Calculated properties

| Compound | Case | Functional | Remark | N share of the CB edge [%] | Exchange splitting of the conduction band minimum (minority minus majority spin) [eV] |
|---|---|---|---|---|---|
| SiGe (F-43m) at 6.25% N occupancy of the Ge site (1.5×10²¹ N atoms per cm³) | ordered alloy, periodic array of neutral dopants, at the undoped r2SCAN lattice, site symmetry 3m, no spin-orbit coupling | LAK on r2SCAN geometries | not checked against measurements; another form is close in energy, and other methods may prefer it | 6.3 | -0.208 |